Within DFT (PBEsol), PtSTe (F-43m, No. 216) is found to have a polycrystalline Poisson's ratio ν (Hill average) of 0.294, a longitudinal wave velocity of the polycrystalline aggregate of 3.088 km s⁻¹, a transverse wave speed cT in a polycrystalline solid of 1.669 km s⁻¹ and an elastic Debye temperature θD of 190.5 K. Within DFT (r2SCAN), PtSbSe (P2_13, No. 198) is found to have a polycrystalline Poisson's ratio ν (Hill average) of 0.331, a longitudinal wave velocity of the polycrystalline aggregate of 4.022 km s⁻¹, a transverse wave speed cT in a polycrystalline solid of 2.021 km s⁻¹ and an elastic Debye temperature θD of 241.8 K. Within DFT (r2SCAN), Li2Ti3TaO8 (P4_332, No. 212) is found to have a polycrystalline Poisson's ratio ν (Hill average) of 0.297, a longitudinal wave velocity of the polycrystalline aggregate of 6.556 km s⁻¹, a transverse wave speed cT in a polycrystalline solid of 3.523 km s⁻¹ and an elastic Debye temperature θD of 528.7 K. LaAg5 (F-43m, No. 216) was studied in DFT (PBEsol), where its polycrystalline Poisson's ratio ν (Hill average) equals 0.361, its longitudinal wave velocity of the polycrystalline aggregate equals 3.763 km s⁻¹, its transverse wave speed cT in a polycrystalline solid equals 1.754 km s⁻¹ and its elastic Debye temperature θD equals 217.8 K.